Calculations on orthorhombic MnK2S2 in Ibam with r²SCAN+rVV10 yield a bulk modulus of 30 GPa.
With r2SCAN meta-GGA, we obtain for trigonal Nb4Ra5O15 in P-3m1 a bulk modulus of 114 GPa.
With DFT (PBEsol), we obtain for orthorhombic Sc3BiTe2 in Immm a bulk modulus of 68 GPa.
With r2SCAN meta-GGA, we obtain for monoclinic Zr2Sc3N4 in C2/m a bulk modulus of 184 GPa.
Calculations on rhombohedral Pr2N in R-3m with r2SCAN meta-GGA yield a bulk modulus of 58 GPa.
With r²SCAN+rVV10, we obtain for tetragonal CuLiTe in P4/nmm a bulk modulus of 45 GPa.
Calculations on tetragonal CoBa3O5 in I4/mcm with r²SCAN+U yield a bulk modulus of 78 GPa.
With r2SCAN meta-GGA, we obtain for Ta4MoFe in P4/mmm a bulk modulus of 219 GPa.